Simulation summary

Compound & Case & Method & Remark & Result \\
\hline
otherwise hydrogen-covered silicon (001)-(2×1) surface & reaction PH2C(CH3)3(g) → PHC(CH3)3* + H* (dissociative adsorption) at the two atoms of one dimer (bare Si and bare Si), 2.36 nm² surface cell & transition-state theory on HSE06-D3(BJ)//r2SCAN+rVV10 with a ωB97M-V cluster correction & r2SCAN+rVV10 missed its lab check on barriers & log10 of the rate constant of crossing the barrier in s⁻¹ (from the adsorbed state, 400 °C) 6.8; log10 of the rate constant of crossing the barrier in s⁻¹ (from the adsorbed state, 600 °C) 8.2; log10 of the rate constant of crossing the barrier in s⁻¹ (from the adsorbed state, 800 °C) 9.1; log10 of the rate constant of crossing the barrier in s⁻¹ (from the adsorbed state, 1000 °C) 9.8 \\
the gas-phase dissociative ionization e⁻ + SiMe3(StBu) → SiMe2(StBu) + CH3⁺ + 2 e⁻ & - & r2SCAN-D4//ωB97X-D3(BJ) & not checked against measurements & thermochemical threshold energy at 0 K 13.62 eV \\
the reaction acac* → CH3C(O)CHC(CH2)O* + H* on Mo(321) & acac: acetylacetonate & RPBE//rev-vdW-DF2 & - & activation barrier from the adsorbed reactant 0.53 eV \\
Pb-doped antipolar orthorhombic Pbca Hf$_{0.5}$Zr$_{0.5}$O$_2$ with 9.38% Pb on the cation sites and 4.69% charge-compensating O vacancies on the O sites & zero pressure, one Zr$_{15}$Hf$_{14}$Pb$_3$O$_{61}$ SQS & LDA & not checked against measurements & shortest edge of the pseudocubic cell 4.950 Å; middle edge of the pseudocubic cell 5.085 Å; longest edge of the pseudocubic cell 5.232 Å \\
amorphous HfO2 with 6.7 OH per nm² & HfI4 adsorbed on a full inhibitor layer of bis(dimethylamino)dimethylsilane (bound by SiMe2(NMe2)2 + H* → SiC4H12N* + C2H7N; 1.7 per nm²), less one molecule per cell,, 1.19 nm² cell & transition-state theory on rev-vdW-DF2//r2SCAN+rVV10 & not checked against measurements; one patch of a glass that a learned potential made; with estimated vibrations & Arrhenius activation energy of molecular desorption (250 °C) 1.00 eV; log10 of the rate constant of molecular desorption in s⁻¹ (150 °C) 7.4; log10 of the rate constant of molecular desorption in s⁻¹ (250 °C) 9.6; log10 of the rate constant of molecular desorption in s⁻¹ (350 °C) 11.2 \\
gaseous RhF2Cl⁺ & quartet, cation of: chlorodifluororhodium & ωB97X-D3(BJ) & - & Rh-F distance (center to ligand) 1.778 Å; Rh-Cl distance 2.119 Å; Cl-Rh-F angle 99 degrees; F-Rh-F angle 162 degrees \\
oxygen interstitial close to the amorphous SiO$_2$/amorphous InGaZnO$_4$ interface & within amorphous InGaZnO$_4$, 1.1 Å off interface 2, attached to 3 In in charge state q = +2, to 1 Ga and 2 Zn in charge state q = -2 & HSE06 & one site in one model; the defect moves or rebonds away from this site & net spin moment (charge state 0) 0.00 μB; length of the O atom's shortest bond, to In (charge state 0) 2.097 Å; intrinsic atomic orbital (IAO) charge of the O atom (charge state 0) -0.86 e \\
gaseous Mo(PhEt)⁺ & doublet, cation of: (ethylbenzene)molybdenum & ωB97X-D3(BJ) & - & shortest Mo-C distance (center to ligand) 2.125 Å; longest Mo-C distance (center to ligand) 2.188 Å \\
the gas-phase dissociative ionization e⁻ + SnMe3(NCO) → SnMe3 + NCO⁺ + 2 e⁻ & - & PBE0-D3(BJ)//ωB97X-D3(BJ) & not checked against measurements & thermochemical threshold energy at 0 K 15.86 eV \\
a shorted capacitor of wurtzite Al0.67Sc0.33N (0001) between Si-ended NiSi2(111) electrodes & 8 cation planes thick, ordered alloy with zigzag chains of the rarer cation, fluorite-type NiSi2 strained to fit the film, abrupt single-domain model, polarized from bottom to top, with one N vacancy in the outermost layer at the bottom interface, one per 83 Å², neutral cell & r2SCAN+rVV10 & not checked against measurements & distance from the emptied site to the nearest Si (after relaxation) 2.32 Å; distance from the emptied site to the nearest Sc (after relaxation) 1.91 Å; distance from the emptied site to the nearest Ni (after relaxation) 2.95 Å; distance from the emptied site to the nearest N (after relaxation) 2.77 Å; distance from the emptied site to the nearest Al (after relaxation) 1.64 Å \\
amorphous InGaZnO$_4$ & O atom (bonded to 4 In at 2.10 to 2.39 Å), defect-free, melt-quenched sample 2 & LAK on r2SCAN geometries & such values missed their lab check; a learned potential made the glass & quadrupole coupling C_Q of ¹⁷O -2.25 MHz \\
a-SiBCN containing 8 at.% H (Si$_{28}$B$_{24}$N$_{54}$C$_8$H$_{10}$ cell) & reaction B-N + HF → B-F + H-N of one molecule with one B-N bond, at one 1.45 Å bond picked for a low transition state and for a low product, with the attacked B bonded to 3 N, and the leaving N to 1 H and 2 B at angles of 104° and 118° to the bond, in the product & r2SCAN+rVV10 & the glass is a bond-switching model; the attacked bond doesn't fully break & distance from the attacked B to the leaving N 1.59 Å; distance from the attacked B to the molecule's F 1.43 Å; distance from the molecule's F to the transferred H 2.54 Å; distance from the leaving N to the transferred H 1.03 Å \\
amorphous SiO2 with 4.1 OH per nm² & reaction O-[C3H9Si]* + Ru(acac)2(CO)2 → O-Ru(acac)(CO)2* + [C3H9Si]acac (Ru(acac)2(CO)2 = bis(acetylacetonato)dicarbonylruthenium) at a full inhibitor layer of (dimethylamino)trimethylsilane (bound by SiMe3(NMe2) + H* → SiC3H9* + C2H7N; 2.8 per nm²), less one molecule per cell,, 1.45 nm² cell & ωB97M-V//r2SCAN+rVV10 & not checked against measurements; one patch of a glass that a learned potential made; the slab has a lower form & reaction energy (from the separated reactants to the adsorbed products) 1.30 eV; reaction energy (from the separated reactants to the separated products) 1.56 eV \\
wurtzite AlN with Ca on 12.5% of the cation sites and Sn on 12.5% of the cation sites & stress-free, one quasi-random Al36Ca6Sn6N48 cell, single domain & r2SCAN+rVV10 & this method missed its lab check & piezoelectric constant d33 7.7 pm/V; piezoelectric constant d31 -3.3 pm/V; piezoelectric constant d15 -4.0 pm/V; piezoelectric constant d33,f of a clamped film (along c) 5.30 pm/V \\
initially bare Cu(111), after adsorbing 6.1 F per nm² & 0.66 nm² cell & r2SCAN+rVV10 & this method missed its lab check on level shifts & work function 5.89 eV; change in work function from the unmodified surface 0.94 eV \\
(Li, Zr) co-doped layered hexagonal GaN with 4.17% Li and 8.33% Zr on the cation sites, layers held flat & zero pressure, one Ga$_{42}$Zr$_4$Li$_2$N$_{48}$ SQS & PBEsol & not checked against measurements & lattice constant a 3.352 Å; lattice constant c 4.686 Å \\